Simulation summary

Q: What does r²SCAN-D4//PBE0-D3(BJ) give for the gas-phase reaction SiH3Me + NH3 → SiH2Me(NH2) + H2?
A: The reaction enthalpy at 298 K is -39.0 kJ mol⁻¹.

Q: What does r²SCAN-D4//ωB97X-D3(BJ) give for the gas-phase ligand exchange MoH2Cp2 + Al(CH3)3 → MoH(CH3)Cp2 + AlH(CH3)2 (remark: not checked against measurements)?
A: The enthalpy of reaction at 298 K is 84.1 kJ mol⁻¹.

Task: estimate the rev-vdW-DF2//PBE0-D3(BJ) result for the gas-phase reaction SiI3OC(CH3)(CHC(CH3)(O)) → SiIOC(CH3)(CHC(CH3)(O)) + I2 (remark: not checked against measurements).
Answer: reaction enthalpy at 298 K 162.5 kJ mol⁻¹

Q: What does r²SCAN-D4//ωB97X-D3(BJ) give for the gas-phase formation of RhH(CH$_2$CHCH$_2$)$_2$ and BH$_2$CH$_2$CHCH$_2$ from Rh(CH$_2$CHCH$_2$)$_3$ and BH$_3$ via ligand exchange (remark: not checked against measurements)?
A: The enthalpy of reaction at 298 K is 0.7 kJ mol⁻¹.

Q: What does CCSD(T)//PBE0-D3(BJ) give for the gas-phase reaction AlHMe2 → AlMe + CH4 (remark: not checked against measurements)?
A: The reaction enthalpy at 298 K is 98.6 kJ mol⁻¹.

Q: What does ωB97M-V//ωB97X-D3(BJ) give for the gas-phase reaction HfCpCl3 + cyclo[OSiH2OSiH2] → Hf(OSiH2OSiH2(cyclo[CHCHCHCHCH]))Cl3 (second reactant: a molecular model of a siloxane ring of two Si; surface modeled: silica) (remark: not checked against measurements)?
A: The enthalpy of reaction at 298 K is -45.9 kJ mol⁻¹, the free enthalpy of reaction Δ$_r$G at 100 °C and 1 bar is 12.0 kJ mol⁻¹, the free enthalpy of reaction Δ$_r$G at 200 °C and 1 bar is 29.0 kJ mol⁻¹, the free enthalpy of reaction Δ$_r$G at 300 °C and 1 bar is 46.1 kJ mol⁻¹ and the free enthalpy of reaction Δ$_r$G at 400 °C and 1 bar is 63.2 kJ mol⁻¹.

Task: estimate the ωB97M-V//PBE0-D3(BJ) result for the gas-phase reaction RuF3 + H2 → RuHF2 + HF (remark: not checked against measurements).
Answer: reaction enthalpy at 298 K -49.4 kJ mol⁻¹, ΔG$_{rxn}$ at 298 K and 1 bar -54 kJ mol⁻¹, ΔG$_{rxn}$ at 500 K and 1 bar -58 kJ mol⁻¹ and ΔG$_{rxn}$ at 700 K and 1 bar -60 kJ mol⁻¹

Q: What does RPBE//PBE0-D3(BJ) give for the gas-phase reaction CH3NCHC(CH2)OH → CH2C(OH)CHN + CH3?
A: The reaction enthalpy at 298 K is 301.4 kJ mol⁻¹.

Q: What does ωB97M-V//PBE0-D3(BJ) give for the gas-phase reaction cyclo[C(CHCH2)CHCHCHCHCH] → cyclo[C(CCH)CHCHCHCHCH] + H2 (remark: not checked against measurements)?
A: The reaction enthalpy at 298 K is 177.4 kJ mol⁻¹.

Q: What does CCSD(T)//PBE0-D3(BJ) give for the gas-phase reaction SnMe3(OEt) → SnHMe3 + MeCHO (remark: not checked against measurements)?
A: The reaction enthalpy at 298 K is 96.3 kJ mol⁻¹.

Task: estimate the ωB97M(2)//PBE0-D3(BJ) result for the gas-phase reaction cyclo[C(CH2CH3)(SiH3)CHCHCHCH] → cyclo[C(CHCH3)CHCHCHCH] + SiH4 (remark: not checked against measurements).
Answer: reaction enthalpy at 298 K 102.2 kJ mol⁻¹

Q: What does ωB97M(2)//PBE0-D3(BJ) give for the gas-phase reaction SiF3(NHtBu) → SiF3(NH2) + Me2C=CH2 (remark: not checked against measurements)?
A: The reaction enthalpy at 298 K is 68.0 kJ mol⁻¹.

Task: estimate the PW6B95-D3(BJ)//ωB97X-D3(BJ) result for the gas-phase protolysis Co(acac)2 + HCl → Co(acac)Cl + Hacac (Hacac: acetylacetone (enol), acac: acetylacetonate) (remark: the same calculation in ωB97M-V missed its lab check on transition metals' reaction enthalpies).
Answer: enthalpy of reaction at 298 K 34.6 kJ mol⁻¹

Task: estimate the CCSD(T)//ωB97X-D3(BJ) result for the gas-phase formation of Mo(HCOO)Cl$_3$ and HCl from MoCl$_4$ and HCOOH by protonolysis (remark: the same calculation in ωB97M-V missed its lab check on transition metals' reaction enthalpies).
Answer: enthalpy of reaction at 298 K 4.8 kJ mol⁻¹

Q: What does ωB97M-V//PBE0-D3(BJ) give for the gas-phase reaction Ga(NEtMe)3 + HF → GaF(NEtMe)2 + HNEtMe (remark: not checked against measurements)?
A: The reaction enthalpy at 298 K is -66.5 kJ mol⁻¹, the ΔG$_{rxn}$ at 298 K and 1 bar is -80 kJ mol⁻¹, the ΔG$_{rxn}$ at 500 K and 1 bar is -89 kJ mol⁻¹ and the ΔG$_{rxn}$ at 700 K and 1 bar is -98 kJ mol⁻¹.

Q: What does CCSD(T)//PBE0-D3(BJ) give for the gas-phase reaction TiCl3(NEt2) → TiHCl3 + EtN=CHMe (remark: not checked against measurements)?
A: The reaction enthalpy at 298 K is 227.5 kJ mol⁻¹.

Task: estimate the ωB97M-V//PBE0-D3(BJ) result for the gas-phase reaction WBr5 → WBr4 + Br (remark: not checked against measurements; spin-orbit coupling is treated only roughly).
Answer: reaction enthalpy at 298 K 171.1 kJ mol⁻¹

Q: What does CCSD(T)//PBE0-D3(BJ) give for the gas-phase reaction Se(NEtMe)2 + H2O → Se(NEtMe)(OH) + HNEtMe (remark: not checked against measurements)?
A: The reaction enthalpy at 298 K is 29.6 kJ mol⁻¹.

Task: estimate the ωB97M-V//PBE0-D3(BJ) result for the gas-phase reaction Rh(allyl)(C2H4)2 + H2 → RhH(C2H4)2 + propene (remark: not checked against measurements).
Answer: reaction enthalpy at 298 K 66.0 kJ mol⁻¹, ΔG$_{rxn}$ at 298 K and 1 bar 44 kJ mol⁻¹, ΔG$_{rxn}$ at 500 K and 1 bar 30 kJ mol⁻¹ and ΔG$_{rxn}$ at 700 K and 1 bar 18 kJ mol⁻¹

Q: What does ωB97M-V//PBE0-D3(BJ) give for the gas-phase reaction InH2(NCO) → InH + HNCO (remark: not checked against measurements)?
A: The reaction enthalpy at 298 K is 80.7 kJ mol⁻¹, the ΔG$_{rxn}$ at 298 K and 1 bar is 44 kJ mol⁻¹, the ΔG$_{rxn}$ at 500 K and 1 bar is 18 kJ mol⁻¹ and the ΔG$_{rxn}$ at 700 K and 1 bar is -8 kJ mol⁻¹.

Task: estimate the ωB97M(2)//PBE0-D3(BJ) result for the gas-phase reaction SnMe3(NMe2) → SnHMe3 + MeN=CH2 (remark: not checked against measurements).
Answer: reaction enthalpy at 298 K 92.7 kJ mol⁻¹

Task: estimate the CCSD(T)//ωB97X-D3(BJ) result for the formation of Rh(CO)$_2$ and CH$_3$Cl from RhCl(CO)$_2$ and CH$_3$ via gas-phase abstraction (remark: the same calculation in ωB97M-V missed its lab check on transition metals' reaction enthalpies).
Answer: enthalpy of reaction at 298 K 30.7 kJ mol⁻¹

Q: What does ωB97M-V//PBE0-D3(BJ) give for the gas-phase reaction Cu(dmap)2 → Cu(CH3N(CH2)CH2CH(CH3)O) + Hdmap (Hdmap: 1-dimethylamino-2-propanol, dmap: 1-dimethylamino-2-propoxide) (remark: not checked against measurements)?
A: The reaction enthalpy at 298 K is 242.6 kJ mol⁻¹.

Task: estimate the PBE0-D3(BJ) result for the gas-phase reaction SiH2Me2 + H2O → SiHMe2(OH) + H2.
Answer: reaction enthalpy at 298 K -78.7 kJ mol⁻¹ and entropy of reaction, ΔS$_{rxn}$ (T = 298 K, P = 1 bar) -16 J/(mol K)

Task: estimate the CCSD(T)//PBE0-D3(BJ) result for the gas-phase reaction AsH2(tBu) + NH3 → AsH2(NH2) + isobutane (remark: not checked against measurements).
Answer: reaction enthalpy at 298 K 20.6 kJ mol⁻¹

Q: What does CCSD(T)//PBE0-D3(BJ) give for the gas-phase reaction GeH3Br → GeH2 + HBr (remark: not checked against measurements)?
A: The reaction enthalpy at 298 K is 218.5 kJ mol⁻¹.

Task: estimate the PW6B95-D3(BJ)//ωB97X-D3(BJ) result for the gas-phase oxidative addition Ru(CH2CHCHCH2)(CO)2 + H2 → RuH2(CH2CHCHCH2)(CO)2 (remark: the same calculation in ωB97M-V missed its lab check on transition metals' reaction enthalpies; a species has a lower, rearranged form).
Answer: enthalpy of reaction at 298 K -20.5 kJ mol⁻¹

Task: estimate the r²SCAN-D4//ωB97X-D3(BJ) result for the gas-phase oxidative addition of N2H4 to RhCl(PF3) to form Rh(NH2)2Cl(PF3) (remark: the same calculation in ωB97M-V missed its lab check on transition metals' reaction enthalpies; the path may end in a higher isomer of the product).
Answer: enthalpy of reaction at 298 K -244.5 kJ mol⁻¹

Task: estimate the r²SCAN-D4//ωB97X-D3(BJ) result for the Si(CH$_3$)$_3$ + H$_2$ abstraction channel of the gas-phase H + SiH(CH$_3$)$_3$ reaction.
Answer: enthalpy of reaction at 298 K -51.7 kJ mol⁻¹

Q: What does r²SCAN-D4//ωB97X-D3(BJ) give for the gas-phase formation of Nb(C$_2$H$_5$)F$_4$ and Zn(C$_2$H$_5$)F from NbF$_5$ and Zn(C$_2$H$_5$)$_2$ via ligand exchange (remark: not checked against measurements)?
A: The enthalpy of reaction at 298 K is 37.8 kJ mol⁻¹.

Task: estimate the r²SCAN-D4//ωB97X-D3(BJ) result for the oxidative addition Ru(CH$_2$CHCHCH$_2$)(CO)$_2$(g) + HCl(g) → RuH(CH$_2$CHCHCH$_2$)Cl(CO)$_2$(g) (remark: the same calculation in ωB97M-V missed its lab check on transition metals' reaction enthalpies; a species has a lower, rearranged form; the path may end in a higher isomer of the product).
Answer: enthalpy of reaction at 298 K -97.9 kJ mol⁻¹

Task: estimate the RPBE//PBE0-D3(BJ) result for the gas-phase reaction MoH2(EtCp)2 → MoH(EtCp)2 + H (remark: not checked against measurements).
Answer: reaction enthalpy at 298 K 258.1 kJ mol⁻¹